{"compound": "disordered RuO2 on Ru(0001) with an OH density of 3.8 nm⁻² (ruthenium native-oxide model)", "system": "tricarbonyl(trimethylenemethane)ruthenium adsorbed on a full inhibitor layer of acetic acid (bound by AcOH + OH* → C2H3O2* + H2O; 3.8 per nm²), 1.57 nm² cell", "method": "r²SCAN+rVV10", "remark": "one patch of a glass that a learned potential made", "closest approach of the molecule's H to any inhibitor O atom [Å]": 2.51, "Δz of the precursor's Ru from the undisturbed layer's top heavy atom, positive above it [Å]": 0.5, "net Bader charge on the adsorbed molecule [e]": 0.01}